the In₃GaN₂As₂(010) surface (Cm, monoclinic) (9.6 Å thick film) was studied in r2SCAN, where its electron affinity equals 4.45 eV. Within PBEsol, a (110) film of FrTlCl3 (about 8 Å thick) is found to have an electron affinity of 4.48 eV. Within HSE06, the K₂TlCl₃(001) surface (Immm, orthorhombic) (20.0 Å thick film) is found to have an electron affinity of 1.03 eV. Within LDA, the RbCuO₂(100) surface (Cmcm, orthorhombic) (9.7 Å thick film) is found to have an electron affinity of 3.25 eV. the Cs₂PtF₆(110) surface (Fm-3m, cubic) (6.3 Å thick film) was studied in vdW-DF-C09, where its electron affinity equals 3.66 eV. Within r2SCAN, the InGaO₂(11-20) surface (R-3m, rhombohedral) (9.0 Å thick film) is found to have an electron affinity of 4.22 eV. A 2D form of LiH₂N (C2/c, monoclinic) (2-layer slab) was studied in LDA, where its electron affinity equals 1.90 eV. the Hg₃Zn₂Te₅(100) surface (I-4m2, tetragonal) (6.7 Å thick film) was studied in HSE06, where its electron affinity equals 3.73 eV. the Rb₂HOBr(010) surface (P2₁/m, monoclinic) (6.6 Å thick film) was studied in r2SCAN, where its electron affinity equals 1.02 eV. A 2D form of Li₂H₆PtO₆ (P-3, trigonal) (2-layer slab) was studied in LDA, where its electron affinity equals 1.72 eV. the CdGeO₃(001) surface (C2/c, monoclinic) (5.3 Å thick film) was studied in r2SCAN, where its electron affinity equals 4.38 eV. Within r²SCAN+rVV10+SOC, the CaSnO₃(10-11) surface (R-3, rhombohedral) (13.6 Å thick film) is found to have an electron affinity of 2.55 eV. Within HSE06@PBE, a 2D form of As₄S₃Te₃ (Cm, monoclinic) (2-layer slab) (remark: doubtful) is found to have an electron affinity of 5.54 eV. the Ge₂STe(100) surface (P2₁/m, monoclinic) (17.3 Å thick film) was studied in LAK, where its electron affinity equals 3.42 eV. Within r²SCAN+D3(BJ), a 2D form of Sb₂SSeTe (Cm, monoclinic) (1-layer slab) (remark: doubtful) is found to have an electron affinity of 4.84 eV. the Ba₂HgSb₂(100) surface (Cmc2₁, orthorhombic) (7.3 Å thick film) was studied in HSE06, where its electron affinity equals 2.88 eV.